With DFT (LDA), we obtain for polar orthorhombic (Pca21) Hf0.5Zr0.5O2 with Be on 3.12% of the cation sites and compensating vacancies on 1.56% of the O sites (clamped to the polar phase's (001) plane at 0% biaxial strain, in its own lowest orientation, one quasi-random Zr16Hf15BeO63 cell) (remark: not checked against measurements) a total energy relative to the ferroelectric orthorhombic (Pca2_1) film of 0.0 meV per formula unit.
Calculations on monoclinic ZrO2, space group P21/c, doped with barium (6.25% of cation sites) and containing 3.12% compensating oxygen vacancies (ε_xx = ε_yy = -2% referred to the polar phase's (001) plane, this phase's own lowest-energy orientation, one SQS realization, Zr30Ba2O62) with DFT-PBEsol (remark: not checked against measurements) yield a total energy relative to the ferroelectric orthorhombic (Pca2_1) film of -17.6 meV per formula unit.
Calculations on antipolar Pbca-Hf0.5Zr0.5O2 with 6.25% of the host cations replaced by magnesium and 3.12% of the oxygen sites left vacant to compensate (ε_xx = ε_yy = 0% referred to the polar phase's (111) plane, this phase's own lowest-energy orientation, one SQS realization, Hf15Zr15Mg2O62) with DFT (LDA) (remark: not checked against measurements) yield a total energy relative to the ferroelectric orthorhombic (Pca2_1) film of -13.4 meV per formula unit.
With DFT (LDA), we obtain for monoclinic ZrO2, space group P21/c, doped with gadolinium (12.5% of cation sites) and containing 3.12% compensating oxygen vacancies (ε_xx = ε_yy = 0% referred to the polar phase's (001) plane, this phase's own lowest-energy orientation, one SQS realization, Zr28Gd4O62) (remark: not checked against measurements; a more distorted form of the stress-free polar phase is lower) a total energy relative to the ferroelectric orthorhombic (Pca2_1) film of -21.8 meV per formula unit.
Calculations on monoclinic P21/c HfO2 doped with 12.5% Ti on the cation sites (ε_xx = ε_yy = -2% referred to the polar phase's (111) plane, this phase's own lowest-energy orientation, one SQS realization, Hf28Ti4O64) with HSE06 on r²SCAN+rVV10 geometries (remark: not checked against measurements; the monoclinic phase is strongly distorted) yield a total energy relative to the ferroelectric orthorhombic (Pca2_1) film of -44.5 meV per formula unit.
With DFT-PBEsol, we obtain for tetragonal (P42/nmc) ZrO2 with N on 3.12% of the anion sites and compensating vacancies on 1.56% of the O sites (clamped to the polar phase's (111) plane at +2% biaxial strain, in its own lowest orientation, Zr32O61N2 cell) (remark: the same calculation in r2SCAN+rVV10 missed its lab check; the tetragonal cell is distorted, and is tetragonal only on average) a total energy relative to the ferroelectric orthorhombic (Pca2_1) film of 2.8 meV per formula unit.
With DFT (LDA), we obtain for lanthanum-doped HfO2 in the polar Pca2_1 phase, La on 6.25% of cation sites with compensating V_O on 1.56% of O sites (ε_xx = ε_yy = +2% referred to the polar phase's (001) plane, this phase's own lowest-energy orientation, one SQS realization, Hf30La2O63) (remark: not checked against measurements) a total energy relative to the ferroelectric orthorhombic (Pca2_1) film of -14.8 meV per formula unit.